First-principles data

Task: estimate the DFT-r2SCAN result for the (0 0 1) facet of TbBi2O4Br in P4/mmm (a half layer of Br termination above Bi).
Answer: outer atoms move out from slab middle (Br) -0.28 Å

Task: estimate the DFT-HSE06 result for the (110) surface of MgAl2SiN4 in I-42m (ending in MgSiN2 over N, from the bulk band edges).
Answer: electron affinity 1.78 eV